First-principles data

crystal; space group; system; theory; remark; result; experimental value
BN; Fmm2, orthorhombic; -; MACE-MPA-0 (machine-learned potential); doubtful: it includes the strain energy of another functional's geometry; formation enthalpy -1.33 eV per atom; BN (phase not stated): formation enthalpy -60.7 kcal/mol (powder, 298 K, combustion calorimetry)
(0001) MoPb2 surface; P6_222, hexagonal; 15.1 Å film; GGA-PBEsol; -; surface energy 0.74 J/m2; -
TiCoNiSi6; Cm, monoclinic; manganese atom occupying a nickel lattice site, 1 in 4; r²SCAN; doubtful: it includes the strain energy of another functional's geometry; substitution energy 1.63 eV; -
GeSi3; Cmcm, orthorhombic; phosphorus atom occupying a silicon lattice site (next to 1 Ge and 3 Si), 1 in 24; GGA-PBE; doubtful: it includes the strain energy of another functional's geometry; substitution energy 0.27 eV; -